ZrCu2Zn in Fm-3m, no. 225 by r2SCAN meta-GGA -> free-carrier plasma frequency 4.5 eV, root-mean-square Fermi velocity 0.60 ×10⁶ m/s, density of states at the Fermi level for both spins 0.31 per eV per atom, electron–phonon coupling constant λ 0.34, λtr 0.35, phonon energy at 50% of the integrated transport EPC strength λtr 9.7 meV